We ran RPBE//rev-vdW-DF2 on the reaction 3 Ir(Me-amd)(CO)2(g) + 5 SiH3N(CH3)2(g) → Ir3Si5(s) + 3 CH3CHNCH3(g) + 5 CH3NCH2(g) + 3 HCN(g) + 6 CO(g) + 23/2 H2(g) (Me-amd: N,N'-dimethylacetamidinate) (remark: this method missed its lab check, putting depositions too far uphill) and found that its E<sub>elec</sub>(products) − E<sub>elec</sub>(reactants) is 9.38 eV, its Δ<sub>r</sub>G at 200 °C, p<sub>i</sub> = 1 bar for every gas is -5.53 eV, its Δ<sub>r</sub>G at 300 °C, p<sub>i</sub> = 1 bar for every gas is -8.15 eV and its Δ<sub>r</sub>G at 400 °C, p<sub>i</sub> = 1 bar for every gas is -10.80 eV.

When the reaction 3/2 [RhCl(CO)2]2(g) + 11 SiH3Cl(g) → Rh3Si4(s) + 7 SiCl2(g) + 6 CO(g) + 33/2 H2(g) is calculated with RPBE//rev-vdW-DF2 (remark: this method missed its lab check, putting depositions too far uphill), the E<sub>elec</sub>(products) − E<sub>elec</sub>(reactants) is 7.10 eV, the Δ<sub>r</sub>G at 200 °C, p<sub>i</sub> = 1 bar for every gas is -4.22 eV, the Δ<sub>r</sub>G at 300 °C, p<sub>i</sub> = 1 bar for every gas is -6.32 eV and the Δ<sub>r</sub>G at 400 °C, p<sub>i</sub> = 1 bar for every gas is -8.43 eV.

When the reaction Rh(EtCp)(chd)(g) + 39/4 O2(g) → Rh(s) + C6H6(g) + 7 CO2(g) + 11/2 H2O(g) (chd: 1,3-cyclohexadiene) is calculated with RPBE//rev-vdW-DF2 (remark: this method missed its lab check, putting depositions too far uphill), the E<sub>elec</sub>(products) − E<sub>elec</sub>(reactants) is -40.36 eV, the Δ<sub>r</sub>G at 200 °C, p<sub>i</sub> = 1 bar for every gas is -41.91 eV, the Δ<sub>r</sub>G at 300 °C, p<sub>i</sub> = 1 bar for every gas is -42.27 eV and the Δ<sub>r</sub>G at 400 °C, p<sub>i</sub> = 1 bar for every gas is -42.64 eV.

We ran RPBE//rev-vdW-DF2 on the reaction Al3Ti(s) + Ti(CH3)Cl3(g) → TiAl2(s) + TiC(s) + 1/2 [AlCl3]2(g) + 3/2 H2(g) (remark: this method missed its lab check, putting depositions too far uphill) and found that its E<sub>elec</sub>(products) − E<sub>elec</sub>(reactants) is -0.56 eV, its Δ<sub>r</sub>G at 200 °C, p<sub>i</sub> = 1 bar for every gas is -1.11 eV, its Δ<sub>r</sub>G at 300 °C, p<sub>i</sub> = 1 bar for every gas is -1.18 eV and its Δ<sub>r</sub>G at 400 °C, p<sub>i</sub> = 1 bar for every gas is -1.24 eV.